DFT results

Compound, Case, Method, Remark, Ta 4f7/2 XPS peak position on a Fermi-referenced binding-energy scale calibrated with one measured line [eV]
clean (100) facet of the cubic polymorph of TaN (distorted structure), "surface Ta atom (bonded to H and 5 N; 0.5 Å below the adsorbate-free surface's top heavy atom) beside reacted AsH3 (split into AsH2 (on Ta) and H (on Ta)), surface coverage 0.65 nm⁻²", RPBE ΔSCF on r2SCAN+rVV10 geometries, "its lab check passed, but had no case like this; the thin slab distorts; the surface is metastable, as it has a lower form; the slab is probably too thin, so it may be 0.4 eV off; its calibration, in a metal, may not carry over; other products may be lower", 23.67